First-principles data

[the study of doping limits (r2SCAN, against HSE06's band edges)] 6H-SiC: n-type doping limit below the conduction band minimum = -1.55 eV, p-type pinning level E_pin − E_VBM = -0.63 eV